Simulation summary

## In2BN3 (space group P3m1)
r2SCAN meta-GGA results
CBM effective mass: 0.10 m0

## Sb4GaVO10 (space group Cm, no. 8), -1.6% (001) biaxial strain
GGA-PBE results
remark: doubtful
CBM effective mass: 3.50 m0